First-principles data

compound  symmetry  system  functional  result
BeP2 (beryllium phosphide)  No. 92  (111) face, terminated by half a layer of Be over BeP, from the bulk band edges  HSE06  EA 3.93 eV
ordered Cd0.5Zn0.5S(100) slab  No. 115  terminated by CdS over ZnS, from the bulk band edges  r2SCAN  ionization potential (IP) 6.10 eV